Calculated properties

PBE gives Sc4Al3Cu (#229) (remark: doubtful: the cell and its end members may not have kept one structure) an energy of mixing from ScCu and ScAl in the Pm-3m structure of 13.05 meV/atom.